Au₂InScSe₃S (P1) was studied in DFT-PBEsol (remark: doubtful), where its total (electronic + ionic) dielectric constant equals 21.

BaCa₂Sb₂ (P3̄m1) was studied in HLE17, where its electron band mass equals 0.72 m₀.

Within DFT-HSE06, La₂PSb (R3̄m) is found to have an electronic density of states near the Fermi level (within about 0.4 eV) of 0.105 states/eV per atom.

Within DFT-PBEsol, Mg₂OS (Pmmn) (+0.8% biaxial strain in the (001) plane) is found to have an atomic volume of 14 Å^3/atom.